Calculated properties

| Crystal | Symmetry | System | Theory | Remark | Result |
|---|---|---|---|---|---|
| wurtzite gallium mononitride | - | complex formed by a nitrogen interstitial and aluminum replacing gallium, charge -1, atom: Ga with 4 N at 1.80 to 1.96 Å, 1.8 Å from the defect | PBEsol ΔSCF on r2SCAN geometries | such values missed their lab check, which had only other elements | Ga 2p core-level shift relative to the perfect crystal -0.82 eV |
| Pd (palladium) | Fm-3m, #225 | diffusion of interstitial hydrogen, without tunneling correction | r2SCAN + harmonic transition-state theory | this method missed its lab check on activation energies; run without spin, though r2SCAN would give the crystal moments | log10 diffusivity (m²/s, T = 100 °C) -9.8; log10 diffusivity (m²/s, T = 400 °C) -8.6; log10 diffusivity (m²/s, T = 800 °C) -8.2; diffusion Ea (local Arrhenius slope, 400 °C) 0.17 eV; log10 D0 (D0 in m²/s, T = 400 °C) -7.3 |